crystal  space group  case  theory  remark  formation energy [eV]
Ti2SbS  R3m, #160  neutral O_i, 52-atom cell, from the pure elements  LDA  doubtful: it includes the strain energy of another functional's geometry  -2.56
TiMoSe3Te  P3m1, #156  neutral Te_Ti, 24-atom cell, from the pure elements  SOGGA11  doubtful: it includes the strain energy of another functional's geometry  4.39
Hf4AlC2Te  P-6m2  neutral Hf vacancy (site 1 of 2), 32-atom cell, from the pure elements  revTPSS  doubtful: it includes the strain energy of another functional's geometry  4.12
Ca6Ge2O  P21/c, #14  neutral V_Ca (site 2 of 3), 36-atom cell, from the pure elements  PBEsol  -  1.42
Sr2RuPt3Ge4  P-4m2, #115  neutral Sr_Pt (5-fold site), 30-atom cell, from the pure elements  MACE-MPA-0 (machine-learned potential)  -  3.42
YSc2Cu  Cmcm  neutral Cu-on-Sc antisite, 32-atom cell, from the pure elements  HSE06  doubtful: it includes the strain energy of another functional's geometry  0.68
Ba4CaSn3O12  Im-3m, #229  neutral Ca_Sn, 40-atom cell, from the pure elements  PET-OMat-S (machine-learned potential)  -  1.71
TaNbMo5P7  P3m1, #156  neutral V_Mo (site 2 of 5), 42-atom cell, from the pure elements  PET-MAD-S 1.6 (machine-learned potential)  -  2.01
SrAl2P2  P63/mmc, #194  neutral V_P, 40-atom cell, from the pure elements  HSE06  doubtful: it includes the strain energy of another functional's geometry  3.76
WSn3S5Se3  Cm, #8  neutral V_Se (site 2 of 3), 24-atom cell, from the pure elements  PET-OMat-S (machine-learned potential)  -  -0.15
Ba4Bi2O  P21/m  neutral Ba vacancy (site 2 of 3), 28-atom cell, from the pure elements  MACE-MPA-0 (machine-learned potential)  doubtful: the cell, or its vacuum, may be too small for this result  2.61
MnFeAl12  Amm2  neutral Al vacancy (next to 9 Al and 2 Mn), 28-atom cell, from the pure elements  BEEF-vdW  doubtful: it includes the strain energy of another functional's geometry  1.89